DFT results

BaSr3Sn2O8 (Amm2) was studied in r2SCAN (remark: doubtful), where its hole effective mass (harmonic mean over directions) equals 1.478 mₑ. Neutral antisite antimony on the selenium sublattice (Sb_Se) (next to 1 Al and 2 Sb) in AlSbSe4 (C2/m) (36-atom cell) was studied in HSE06+D3(BJ), where its electronic DOS in a window of about ±0.4 eV centered on the Fermi energy equals 0.205 states/eV per atom.